DFT results

formula & symmetry & method & remark & result \\
\hline
YB3 & Pmc21 & r2SCAN & the crystal is unstable & −ΔE for reaction with Mg(s) 0.05 eV per Mg atom \\
YIrZn & P-62m & r2SCAN & the crystal is unstable & −ΔE for reaction with Mg(s) 0.22 eV per Mg atom \\
MgTi₂N₂ & P3̄m1 & vdW-DF-cx & - & −ΔE for reaction with Mg(s) 0.00 eV per Mg atom \\
Ti₄Ni₂O & R3m & r2SCAN & - & −ΔE for reaction with Mg(s) 0.00 eV per Mg atom; first-step mass gain due to Mg uptake 0.0 % \\
KC9 & P-62m & r2SCAN & - & −ΔE for reaction with Mg(s) 0.00 eV per Mg atom; first-step mass gain due to Mg uptake 0.0 % \\
Sc3MgO & P63/mmc & r2SCAN & - & −ΔE for reaction with Mg(s) 0.03 eV per Mg atom; first-step mass gain due to Mg uptake 83.2 % \\
Hf6CoSb2 & P-62m & r2SCAN & - & −ΔE for reaction with Mg(s) 0.00 eV per Mg atom; first-step mass gain due to Mg uptake 0.0 % \\
LuGa₃ & Pm3̄m & r2SCAN & - & −ΔE for reaction with Mg(s) 0.24 eV per Mg atom; first-step mass gain due to Mg uptake 6.3 % \\